Within GGA-PBE, fluorite-type cobalt disilicide is found to have a DOS within ~0.2 eV of EF of 0.347 states/eV per atom and a mean Fermi velocity ⟨vF⟩ of 7.361 10⁵ m/s.